DFT results

* threefold-coordinated C atom (Si_3≡C•) near the interface of SiO2 on polar 4H-SiC faces, C-face (000-1) 4H-SiC under study at interface 2 with SiO2, defect depth 0.9 Å in the 4H-SiC: r²SCAN (remark: one site in one model; the same calculation in HSE06 failed its lab check) trap energy ET − EV for the 0/-1 transition, with EV of 4H-SiC 1.49 eV